Simulation summary

glassy InGaZnO4, In atom (neighbours O at 2.09, 2.17, 2.19, 2.20, 2.33 and 2.60 Å; nearest metal Ga at 3.13 Å; 4.62 Å from the defect) at an O vacancy (charge +1; the missing O was bonded to 1 In, 1 Ga and 2 Zn; nearest metals Ga at 1.8 Å, Zn at 2.1 Å, Zn at 2.1 Å, In at 2.7 Å and In at 3.2 Å)
functional: HSE06 on r2SCAN geometries
remark: not checked against measurements; a learned potential made the glass; this method's Ga and In couplings were 30 to 70% too small in two measured radicals; the isotropic part lacks core polarization; this form is never the stable one in HSE06
isotropic hyperfine constant A_iso of ¹¹⁵In: 39.8 MHz
principal value of A(¹¹⁵In) with the smallest magnitude: 38.4 MHz
¹¹⁵In hyperfine interaction along the principal axis of second-strongest coupling: 38.6 MHz
principal hyperfine parameter Aii of ¹¹⁵In (largest in magnitude): 42.5 MHz